crystal & space group & system & functional & remark & result \\
\hline
the reaction HCOOH* → CHOH* + O* on Ru(0001) precovered with 1.3 hfac per nm² & - & 1.59 nm² cell, hfac: hexafluoroacetylacetonate & rev-vdW-DF2 & this method missed its lab check on clean surfaces' barriers & activation energy of the reverse reaction from the separately adsorbed products 1.49 eV \\
Hf at the Mo(110)/TiN(111) coincidence interface with N-terminated TiN & - & solute coverage 1 atom per 0.98 nm², 14:13 coincidence cell, 0.8° rotation, TiN strained 0.2% and -2.7% & DFT-PBEsol & the same calculation in r2SCAN missed its lab check; an idealized interface, with no sites tried inside the TiN; the fracture surfaces are metastable & Rice-Wang change in work of separation per solute atom, solute on the TiN fracture surface (negative if embrittling) -3.08 eV \\
In-Ga-O in the amorphous phase (In:Ga at. ratio 1:5) & - & Ga atom (neighbours O at 1.83, 1.85 and 1.87 Å; H at 1.52 Å; nearest metal Ga at 2.83 Å; 1.52 Å from the defect) at an O vacancy holding two H (charge 0; as two H on metals; the missing O was bonded to 3 Ga; nearest metals Ga at 1.9 Å, Ga at 1.9 Å, Ga at 2.1 Å, Ga at 3.1 Å and Ga at 3.6 Å) & HSE06 ΔSCF on r2SCAN geometries & not checked against measurements; a learned potential made the glass & Ga 2p core-level shift (CLS) from the mean Ga binding energy in the pristine film -0.51 eV \\
OH-terminated a-Al₂O₃, reconstructed, then dosed with HCl at 5.4 nm⁻² & - & recoil ejection of AlCl3 from the surface, kick along the outward normal to the group AlCl3 as a whole, which has 1 Al-O bond to the surface and whose Al lies 1.57 Å below the highest atom, 1.11 nm² cell at 0 K, one trajectory after a recoil of 5.273 eV & r2SCAN molecular dynamics & may be off, as the trajectory didn't conserve energy well; a learned potential made the glass & maximum restoring force on AlCl$_{3}$ 3.16 eV/Å; Δz of AlCl$_{3}$ at F$_{max}$ 0.890 Å; outgoing polar angle θ$_{out}$ of AlCl$_{3}$ at the point of escape 43 degrees; parallel kinetic energy E$_{∥}$ of AlCl$_{3}$ on clearing the surface 0.12 eV; KE_rot + KE_vib of AlCl$_{3}$ as it clears the surface 0.64 eV; total kinetic energy of the slab atoms at the moment the AlCl$_{3}$ comes clear 0.96 eV \\
N_O defect near the interface between amorphous Al$_{2}$O$_{3}$ and the amorphous InGaZn$_{4}$O$_{7}$ beneath it & - & layer: amorphous InGaZn$_{4}$O$_{7}$, distance from interface 1: 6.4 Å, bonded atoms: 1 Ga + 1 In + 2 Zn & hybrid DFT (HSE06) & one site in one model; a metastable level; includes a wider rearrangement of the stack; not converged with the cell's size; this method missed its lab check; includes rebonding & vertical transition level relative to the a-InGaZn$_{4}$O$_{7}$ valence band maximum, q = +2 → +3 -0.10 eV; lattice relaxation energy following the vertical +2 → +3 transition 1.31 eV; offset ΔQ of the potential energy minima in the configuration coordinate diagram, +3/+2 10.2 amu^½ Å \\
CO on clean monoclinic WO$_{3}$(001) & - & intact molecule, surface coverage 0.92 nm^-2 & HSE06-D3//r2SCAN+rVV10 & - & ΔE$_{ads}$ (negative means binding) -0.55 eV \\
SiF4 adsorbed on fluorinated bixbyite Y2O3(111), with 3.1 bridging F per nm² & - & coverage 0.52 per nm², intact & r2SCAN+rVV10 & - & net atoms-in-molecules (Bader) charge on the adsorbate -0.08 e; change in vacuum level on adsorption 0.50 eV \\
CH$_{3}$C* → CH$_{2}$C* + H* on θ-CuAl$_{2}$(101) (Al/Cu-terminated) & - & - & harmonic transition-state theory on r2SCAN+rVV10//rev-vdW-DF2 & the same calculation in rev-vdW-DF2 missed its lab check on barriers; the surface itself rearranges & lg(k$_{rev}$/s⁻¹) at 300 °C, site-normalised, unit coverages 5.9 \\
SiO$_{2}$(101) (α-cristobalite, 4.9 NH$_{2}$/nm²) & - & reaction N-H* + WF6 → N-WF5* + HF (first ligand exchange), 1.63 nm² supercell & rev-vdW-DF2//r2SCAN+rVV10 & r2SCAN+rVV10 missed its lab check on barriers; the surface is metastable, as it has a lower form & transition-state energy above the adsorbed reactants 0.65 eV; E(TS) − E(separated reactants) -0.05 eV; reverse barrier from an intermediate 0.43 eV; overall activation energy (maximum energy increase from any state to any later state, including desorption) 1.04 eV \\
m-hafnia & - & La$_\text{Hf}$–Lu$_\text{Hf}$ center, charge -1, spin 1/2, about C1 symmetry, nucleus: O with 3 Hf at 2.13 to 2.21 Å and 1 La at 2.43 Å, 4.45 Å from the atom with the most spin & PBEsol on HSE06 geometries & this charge is never the stable one & a$_{iso}$(¹⁷O) -2.82 MHz; ¹⁷O anisotropic hfi parameter (A∥ − a)/2 -3.68 MHz; ¹⁷O C$_{Q}$ 0.77 MHz; net spin within the atom's Voronoi cell 0.023 electrons \\
Zn$_{4}$SeS$_{3}$ & P-43m, no. 215 & Ge$_\text{S}$ defect, ordered phase of the alloy & r2SCAN with HSE06 band edges & a further charge may be stable & q$_{max}$ (stable charge states) 4 e; lowest stable net charge -2 e \\
acid dissociation [Sr(C$_{4}$H$_{4}$O$_{6}$)(H$_{2}$O)$_{6}$] ⇌ [Sr(C$_{4}$H$_{4}$O$_{6}$)(OH)(H$_{2}$O)$_{5}$]⁻ + H⁺ in water & - & ligand, in any protonation state: L-tartrate & ωB97M-V/C-PCM//B3LYP-D4 with no outer waters and a literature proton hydration energy & the same calculation in ωB97M-V/SMD missed its lab check & −log K$_{a}$ at 25 °C 18.3 \\